{"formula": "CH3 adsorbed on Al-terminated θ-CuAl2(001) precovered with 2.2 dmap per nm²", "case": "1.83 nm² cell, dmap: 1-dimethylamino-2-propoxide", "xc": "rev-vdW-DF2", "remark": "this method missed its lab check on clean surfaces; the surface itself rearranges", "adsorption energy (negative values indicate binding) [eV]": -2.18}
{"formula": "amorphous In-Zn oxide (In:Zn = 2:1)", "case": "Zn atom (bonded to 4 O; 3.92 Å from the defect) at an O vacancy holding one H (charge -1; as H on metal; the missing O was bonded to 2 In and 1 Zn; nearest metals In at 1.4 Å, In at 2.0 Å, Zn at 3.1 Å, Zn at 3.2 Å and In at 3.7 Å)", "xc": "r²SCAN", "remark": "such values missed their lab check; a learned potential made the glass; metals trap two of the electrons, and in HSE06 such forms are almost never as stable as charge +1; includes a lasting rearrangement of the glass", "⁶⁷Zn NQCC (C_Q) [MHz]": -19.1, "electric field gradient asymmetry parameter": 0.78}
{"formula": "non-crystalline In-Zn oxide of metal composition In:Zn = 1:2", "case": "O atom (bonded to 1 In and 2 Zn; to 2 In and 2 Zn without the defect; 3.38 Å from the defect) at interstitial H (charge -1; as a hydroxyl; nearest metals Zn at 2.3 Å, In at 2.4 Å, Zn at 2.5 Å, Zn at 2.6 Å and In at 3.1 Å)", "xc": "HSE06 on r²SCAN geometries", "remark": "such values missed their lab check; a learned potential made the glass; it may ionize in a larger cell; metals trap two of the electrons, and in HSE06 such forms are almost never as stable as charge +1; includes a lasting rearrangement of the glass", "nuclear quadrupole coupling constant C_Q of ¹⁷O [MHz]": 5.33}
{"formula": "borosilicate glass (BSG) with 4 B atoms per 15 Si atoms (Si30B8O72 cell)", "case": "reaction B-O + HCl → B-Cl + H-O of one molecule with one B-O bond, at a representative 1.36 Å B–O bond, attacked B coordinated by 3 O, leaving O by 1 B and 1 Si, B–O–Si angle 149°", "xc": "rev-vdW-DF2 on r²SCAN+rVV10 geometries", "remark": "barely checked against measurements; the glass is a bond-switching model; probably about 0.2 eV too low, to judge by coupled cluster on molecules; the attacked bond doesn't fully break", "TS energy (relative to the isolated molecule and bare glass) [eV]": 0.85, "E_act with respect to the molecule's most favorable state next to the bond [eV]": 1.06}
{"formula": "amorphous Ga-Zn oxide (Ga:Zn = 1:5)", "case": "O atom (bonded to 1 Ga and 3 Zn; 3.25 Å from the defect) at an O vacancy holding one H (charge +1; as H on metal; the missing O was bonded to 4 Zn; nearest metals Zn at 1.8 Å, Zn at 1.9 Å, Zn at 2.6 Å, Zn at 2.7 Å and Zn at 3.1 Å)", "xc": "HSE06 on r²SCAN geometries", "remark": "such values missed their lab check; a learned potential made the glass; the sign means little, as η is near 1", "nuclear quadrupole coupling constant C_Q of ¹⁷O [MHz]": 2.97}
{"formula": "Ga adatom on free-standing monolayer 2H-MoS2", "xc": "HSE", "remark": "such sites, shapes and spins missed their lab check", "Δz of Ga above the outermost atomic plane (q = 0) [Å]": 1.96, "Bader charge on Ga (q = 0) [e]": 0.70}
{"formula": "In-As bond breaking by acid hydrolysis (H3O⁺, aqueous) in the In(OH)2(H2O)-AsH2 cluster model of InAs", "case": "hydrolytic pathway, 1 M etchant, 6 added explicit waters", "xc": "ωB97M-V/SMD//B3LYP-D4", "remark": "this method missed its lab check; the change with temperature is unreliable; the metal has fewer neighbors than in many solids, so may react far more easily than its film; the metal may hold too few waters; ωB97M-V's barriers on metals are below measured ones", "Gibbs free energy barrier at 80 °C (largest rise from the reactants or any preceding minimum) [kJ mol⁻¹]": 95.2, "log10 of the per-bond transition state theory rate in s⁻¹ at 80 °C in 1 M etchant": -1.2, "Gibbs free energy barrier at 160 °C (largest rise from the reactants or any preceding minimum) [kJ mol⁻¹]": 96.3, "log10 of the per-bond transition state theory rate in s⁻¹ at 160 °C in 1 M etchant": 1.3}
{"formula": "non-crystalline In-Ga oxide of metal composition In:Ga = 3:1", "case": "O atom (bonded to 4 In; 2.94 Å from the defect) at an O vacancy (charge 0; the missing O was bonded to 4 In; nearest metals In at 1.7 Å, In at 2.2 Å, In at 2.4 Å, In at 2.8 Å and In at 3.3 Å)", "xc": "LAK on r²SCAN geometries", "remark": "such values missed their lab check; a learned potential made the glass; it may ionize in a larger cell", "nuclear quadrupole coupling constant C_Q of ¹⁷O [MHz]": 1.96}
{"formula": "Si(100)-(2×1), with one NH2 and one H on each dimer, and every NH2 on the same side of the row", "case": "C atom (bonded to H, O and 2 C) of intact adsorbed AlMe2(OiPr), coverage 0.85 per nm²", "xc": "r²SCAN on r²SCAN+rVV10 geometries", "ground-state q_Bader(C) [e]": 0.63, "q_Bader(C) with the core hole (hole charge included) [e]": -0.52, "change in adsorbate Bader electron population from the ground state to the core-hole state (overestimates electron transfer)": 0.09}
{"formula": "PSG with a 1:8 P:Si atomic ratio (modeled as Si32P4O74)", "case": "reaction P=O + H2 → P(H)-OH of one molecule with one P=O bond, for one 1.45 Å bond taken as typical, with the attacked P fourfold coordinated by O at 1.45, 1.57, 1.57 and 1.58 Å and the doubly bonded O 1-fold coordinated by P", "xc": "r²SCAN+rVV10", "remark": "not checked against measurements; the glass is a bond-switching model", "encounter complex energy relative to the infinitely separated molecule and glass [eV]": -0.11}
{"formula": "tetragonal P42/nmc ZrO2 with Sc substituting 6.25% of the cation sites and H substituting 3.12% of the anion sites", "case": "σ = 0, single SQS configuration, Zr30Sc2O62H2", "xc": "HSE", "remark": "not checked against measurements", "mean high-frequency relative permittivity": 4.73}
{"formula": "aqueous-phase oxidation of Si(GeH3)3-GeH3 (a cluster representing SiGe) at the Si-Ge bond by the ClO⁻ ion", "case": "microsolvated by 3 additional waters, 1 mol/L etchant, concerted oxidation", "xc": "ωB97M-V/SMD//B3LYP-D4", "remark": "this method missed its lab check", "electronic energy ΔE of the prereaction complex referenced to the free reactants [kJ mol⁻¹]": -28.1, "electronic energy of the transition state relative to the separated reactants (Si-O forms, Ge-O forms, Si-Ge breaks and O-Cl breaks) [kJ/mol]": 8.5, "E_el(product complex) − E_el(separated reactants) [kJ mol⁻¹]": -424.8}
{"formula": "ferroelectric orthorhombic hafnium dioxide", "case": "Si on the Hf site next to Si on the Hf site, charge +1, spin 1/2, about C1 symmetry, nucleus: Si with 5 O at 1.69 to 1.81 Å, part of the defect, 1.81 Å from the atom with the most spin", "xc": "DD-PBE0 on HSE06 geometries", "remark": "a lower, rearranged state exists; the electron may be partly the host's own; the isotropic part lacks core polarization", "isotropic part of the ²⁹Si hyperfine tensor [MHz]": 31.3, "axial spin-dipolar term b of the ²⁹Si A-tensor (A∥ = a_iso + 2b) [MHz]": -0.46}
{"formula": "alpha-Al2O3", "sg": "R-3c", "case": "Ge on Al's site next to Ge on Al's site, charge -1, spin 1/2, about C1 symmetry, nucleus: O with 3 Al at 1.82 to 1.94 Å and 1 Ge at 2.04 Å, 2.04 Å from the atom with the most spin", "xc": "r²SCAN on HSE06 geometries", "remark": "this charge is never the stable one; in a test radical the isotropic part was over 25% off the all-electron value", "Fermi contact hyperfine coupling a_iso of ¹⁷O [MHz]": -166, "¹⁷O anisotropic HFCC A_aniso (A∥ = A_iso + 2A_aniso) [MHz]": -26.1}
{"formula": "clean monoclinic ZrO2(-111)", "case": "ordered monolayer of the alcohol C10H5F17O (R-OH → RO* + H*, R = 1H,1H,2H,2H-perfluorodecyl, H* on a surface anion), Γ = 2.25 molecules nm⁻², 1/cell", "xc": "rev-vdW-DF2", "remark": "this kind of calculation missed its lab check; such changes were mostly too negative", "WF shift vs. uncoated substrate (flat-band vacuum-level step) [eV]": -1.01}
{"formula": "beta-gallia", "case": "Al on the Ga site next to Ca on the Ga site, charge -1, on the Ga site with 6 O at 1.94 to 2.07 Å, atom: Ca with 6 O at 2.16 to 2.32 Å, part of the defect", "xc": "r²SCAN", "Ca Bader charge q (ground state) [e]": 1.55}
{"formula": "the reaction SiH3Cl* → SiH2Cl* + H* on Si-terminated CoSi2(111) precovered with 3.6 CO per nm²", "case": "1.12 nm² cell", "xc": "harmonic transition-state theory on rev-vdW-DF2", "remark": "this method missed its lab check on clean surfaces' barriers; DFT didn't follow the whole path", "lg(k_fwd/s⁻¹) at 200 °C": 3.6, "lg(k_fwd/s⁻¹) at 300 °C": 5.1, "lg(k_fwd/s⁻¹) at 400 °C": 6.1, "log10 of the reverse rate coefficient in s⁻¹ per surface site at 300 °C, for unit coverages of the reacting species": 2.5, "log10 of the probability of reaction per impinging gas molecule at 300 °C, provided the layer does not block it": -6.9}
{"formula": "aqueous conversion of [Sb(C3H2O4)(OH)4]⁻ (octahedral, singlet, ligand bound by 2 carboxyl O) to [Sb(C3H3O4)(OH)5]⁻ (octahedral, singlet, ligand bound by 1 carboxyl O, protonated at carboxyl O)", "case": "balanced by liquid water; ligand, in any protonation state: malonate", "xc": "r²SCAN-D4/SMD//B3LYP-D4 with no outer waters", "remark": "not checked against measurements", "ΔG°(25 °C) [kJ mol⁻¹]": 13.2}
{"formula": "gaseous Ru(CO)3(CNMe)", "case": "name: tricarbonyl(methyl isocyanide)ruthenium", "xc": "G0W0@ωB97X-D3(BJ)//ωB97X-D3(BJ)", "remark": "not checked against measurements", "vertical ionization energy from occupied level 7 (counted from the HOMO, degenerate levels as one) [eV]": 14.9, "vertical ionization energy from occupied level 8 (counted from the HOMO, degenerate levels as one) [eV]": 15.2, "vertical ionization energy from occupied level 9 (counted from the HOMO, degenerate levels as one) [eV]": 15.6, "vertical ionization energy from occupied level 10 (counted from the HOMO, degenerate levels as one) [eV]": 15.7, "vertical ionization energy from occupied level 11 (counted from the HOMO, degenerate levels as one) [eV]": 17.0, "vertical ionization energy from occupied level 12 (counted from the HOMO, degenerate levels as one) [eV]": 18.1}
{"formula": "rhombohedral Bi2Te3", "sg": "R-3m", "case": "O on Te's site, on the 6c site with 3 Bi + 2 Te neighbours at a mean 3.36 Å", "xc": "HSE", "d_min(O–Te), q = +2 [Å]": 1.99, "off-centre displacement of the O atom at charge +2 [Å]": 3.19, "d_min(O–Bi), q = 0 [Å]": 2.29, "off-centre displacement of the O atom at charge 0 [Å]": 1.20}
{"formula": "dication [Zn(C6H18N4)(H2O)2]²⁺ in water", "case": "distorted octahedral, singlet, ligand bound by 4 amine N; ligand, in any protonation state: triethylenetetramine", "xc": "B3LYP-D4/C-PCM with no outer waters", "highest ν_harm [cm^-1]": 3837}
{"formula": "vitreous CaMgSi2O6", "case": "one H2O molecule, bottleneck geometry for a single cell: centre to nearest atom of the empty glass 1.93 Å, shortest guest–glass separation H···O 1.53 Å", "xc": "rev-vdW-DF2 on r²SCAN+rVV10 geometries", "remark": "not checked against measurements; a learned potential made the glass; bonds of the glass change; for the intact gas, which may also react with the glass; a lower path may be missing", "overall permeation barrier along the optimal minimum-energy path (MEP) through the glass, referenced to the isolated gas species [eV]": 0.49, "migration energy E_m (deepest site to the peak of the lowest-barrier path across the glass) [eV]": 1.68}
{"formula": "gaseous NbCl4(NHtBu)", "case": "name: (tert-butylamido)tetrachloroniobium", "xc": "ωB97X-D3(BJ)", "smallest niobium–chlorine internuclear separation (central atom to ligand) [Å]": 2.293, "longest Nb(center)–Cl(ligand) distance [Å]": 2.335, "r(Nb-N) [Å]": 1.883, "min ∠Cl-Nb-Cl [deg]": 87, "maximum Cl–Nb–Cl valence angle [deg]": 168, "smallest angle subtended at niobium by its chlorine and nitrogen neighbours [deg]": 96}
{"formula": "Ge:V (Fd-3m, 3.12 at.% substitutional, N_V = 1.4×10²¹ cm⁻³)", "case": "periodically doped with neutral impurities, r2SCAN cell parameters from before doping, excluding SOC, CB edge read at the L point", "xc": "r²SCAN", "remark": "the same calculation in HSE06 missed its lab check; the band edge that is followed isn't the host's outermost in this method", "calculated shift in band-gap energy when the undoped host is given as many holes, balanced by a uniform negative background charge [eV]": 0.015}
{"formula": "Mn replacing Al at the coincidence heterointerface of NiAl(110) and the Ta-terminated (0001) face of WC-prototype TaN", "case": "solute replacing the most compressed Al atom, one per 1.51 nm², 13:20 surface-cell coincidence, 16.1° rotation, strain on TaN 1.5% and -0.6%", "xc": "r²SCAN", "remark": "not checked against measurements; an idealized interface, with no sites tried inside the TaN", "bulk-to-segregation-site energy difference for the solute, substitutional in bulk NiAl as reference (negative = exothermic segregation) [eV]": 0.15}
{"formula": "cleavage of the Si–O bond in the Ti silicate model cluster SiF3-OTi(OH)3 by aqueous HF2⁻", "case": "1 M etchant, 3 more waters treated explicitly, associative channel", "xc": "r²SCAN-D4/SMD//B3LYP-D4", "remark": "this method missed its lab check; the change with temperature is unreliable; the metal has fewer neighbors than in many solids, so may react far more easily than its film; the metal may hold too few waters; forms with a further bridge, which can be much lower, were left out", "log10 of the per-bond transition state theory rate in s⁻¹ at 80 °C in 1 M etchant": 5.4}
{"formula": "additional H atom in a-Ru70Ta30", "case": "averaged over the simulated samples", "xc": "r²SCAN on a learned potential's geometries", "remark": "a learned potential made the glass", "mean jump distance along the easiest infinite diffusion path [Å]": 1.3}
{"formula": "non-crystalline In-Ga oxide of metal composition In:Ga = 1:1", "case": "In atom (bonded to 5 O; to 6 O without the defect; 3.81 Å from the defect) at an O vacancy holding two H (charge 0; as two H on metals; the missing O was bonded to 3 In and 1 Ga; nearest metals In at 1.9 Å, In at 2.1 Å, Ga at 2.4 Å, In at 2.5 Å and In at 3.9 Å)", "xc": "r²SCAN", "remark": "not checked against measurements; a learned potential made the glass; with the core hole its sign may differ", "initial-state contribution to the In 1s binding energy shift from the average over In atoms in the defect-free film [eV]": 0.24, "initial-state In 1s core-level binding energy shift relative to the same atom in the defect-free structure [eV]": 0.03}
{"formula": "molybdenum (Mo)", "sg": "Im-3m", "case": "brittle cleavage along a (100) sheet of Ti solutes occupying Mo lattice sites, titanium sheet concentration 2.52/nm², equivalent to 1 in every 4 primitive planar cells, neutral supercell, split at an interlayer distance of 1.58 Å", "xc": "r²SCAN", "remark": "r2SCAN probably overstates the clean faces' magnetism", "rigid-body separation energy E_sep at a crack opening of 2.2 Å [J m-2]": 6.260, "unrelaxed cleavage energy at full separation [J m-2]": 7.403}
{"formula": "β-phase Si3N4 (0001) surface with areal densities of 6.0 NH2/nm² and 6.0 NH/nm²", "case": "band of the antisymmetric N-H stretch of weakly hydrogen-bonded NH2 bonded to Hf and Si (2 modes per cell) at the reacting site after the step N-HfCl3* + N2H4 → N-HfCl2(NHNH2)* + HCl (earlier: HfCl4 binds at N-H and loses Cl as HCl), A_cell = 1.5 nm²", "xc": "r²SCAN+rVV10", "remark": "the product may have lower forms", "mean bond length ⟨r⟩ of the stretching bonds [Å]": 1.014, "axial component of the bond's Cartesian interatomic force constant [eV/Å²]": 40.8, "H···N hydrogen-bond length [Å]": 2.33}
{"formula": "CH3C(CH2)N* → CH2C(CH2)N* + H* on the Ni/Si-terminated NiSi(010) surface (lattice parameters b < a < c)", "xc": "optB88-vdW//rev-vdW-DF2", "remark": "not checked against measurements", "reaction energy with each species adsorbed separately [eV]": -0.09}
{"formula": "a-SiO2 (4.1 OH/nm²)", "case": "reaction (O)2SiH(NMe2)* + H2O → (O)2SiH(OH)* + HNMe2 (co-reactant's ligand exchange; following O-H* + SiH(NMe2)3 → O-SiH(NMe2)2* + HNMe2 and then O-H* + O-SiH(NMe2)2* → (O)2SiH(NMe2)* + HNMe2; the grafted Si is bonded to two O of the surface), lateral cell size 1.45 nm²", "xc": "transition-state theory on rev-vdW-DF2//r²SCAN+rVV10", "remark": "r2SCAN+rVV10 missed its lab check on barriers; one patch of a glass that a learned potential made", "log10 of the rate constant (s⁻¹) for reaction from the adsorbed state at 300 °C": 7.0, "log10 of the rate constant (s⁻¹) for reaction from the adsorbed state at 400 °C": 7.7}